First-principles data

r2SCAN meta-GGA run on Zr5Mg2O12 [P-1] finished: effective mass of electrons (30° from the normal to the a–c plane) = 4.0 m_0, effective mass of electrons at an angle of 7° to [01−1] = 4.9 m_0, electron effective mass at 17° from the a axis = 7.1 m_0
HSE06 hybrid DFT run on Ag2AsS2 [Pc] finished: calculated E_g (direct) = 1.38 eV, calculated E_g^SOC = 1.35 eV
r2SCAN+U run on Sr2YCoO6 [I4/mmm] finished: theoretical density = 5.38 g/cc
r2SCAN+rVV10 run on Fr5H3I2 [C2/m] finished: volume = 44 Å³/atom
HSE06 hybrid DFT run on GaHPo [Cm] finished: calculated E_g (direct) = 1.65 eV, calculated E_g^SOC = 0.77 eV, calculated direct gap E_g,dir with spin-orbit coupling included = 0.94 eV
r2SCAN meta-GGA run on Al6Pt5Ca3 [Pmmn] finished: ΔH_f = -1.0 eV/atom
r2SCAN meta-GGA run on iridium diselenide [C2/m], iridium-193 Mössbauer spectra finished: mean IS (vs. metallic Ir) = -0.64 mm/s
r2SCAN meta-GGA run on Pd8Nb2As [Immm] finished: absorption cross section per unit volume of a small sphere in water from 400 to 700 nm = 9.9 μm²/μm³, absorption cross section per unit volume of a small sphere in water from 700 to 1350 nm = 3.9 μm²/μm³